Computed values

Q: What does RPBE//rev-vdW-DF2 give for Ir(cod)Cp adsorbed on Ir(211) (cod: 1,5-cyclooctadiene) (remark: the same calculation in rev-vdW-DF2 missed its lab check on binding energies; an adsorbate's ring lies on the surface, and has nearly left its metal)?
A: The harmonic free energy of adsorption at 10 Pa (200 °C) is 0.21 eV, the harmonic free energy of adsorption at 10 Pa (300 °C) is 0.52 eV and the harmonic free energy of adsorption at 10 Pa (400 °C) is 0.83 eV.

Q: What does optB88-vdW//rev-vdW-DF2 give for Al(Me-amd)(C2H5)2 adsorbed on Al-terminated θ-CuAl2(001) (Me-amd: N,N'-dimethylacetamidinate) (remark: the same calculation in rev-vdW-DF2 missed its lab check on binding energies)?
A: The harmonic free energy of adsorption at 10 Pa (200 °C) is -0.23 eV and the harmonic free energy of adsorption at 10 Pa (300 °C) is 0.13 eV.

Task: estimate the optB88-vdW//rev-vdW-DF2 result for CH3N(CH3)CH2C(CH3)O adsorbed on Al-terminated NiAl(100) (remark: the same calculation in rev-vdW-DF2 missed its lab check on binding energies).
Answer: harmonic free energy of adsorption at 10 Pa (200 °C) -1.89 eV, harmonic free energy of adsorption at 10 Pa (300 °C) -1.56 eV and harmonic free energy of adsorption at 10 Pa (400 °C) -1.23 eV

Task: estimate the optB88-vdW//rev-vdW-DF2 result for CH₃NCH₂ adsorbed on the ZrAl₃(110) surface, D0₂₃ structure, Al-terminated (remark: the same calculation in rev-vdW-DF2 missed its lab check on binding energies).
Answer: harmonic free energy of adsorption at 10 Pa (200 °C) -0.27 eV, harmonic free energy of adsorption at 10 Pa (300 °C) 0.01 eV and harmonic free energy of adsorption at 10 Pa (400 °C) 0.29 eV